{"formula": "rhombohedral Pb2SnTiO6 (lead tin titanium oxide)", "sg": "R3m, rhombohedral", "xc": "PBEsol", "formation energy [eV/atom]": -1.95}